First-principles data

Crystal & Space group & System & Functional & Electronic density of states near the Fermi level (within about 0.2 eV) [states/eV per atom] \\
\hline
LaSc₂Al₂ & P4/mbm, no. 127 & (100) surface, 17.0 Å film & PBEsol & 1.095 \\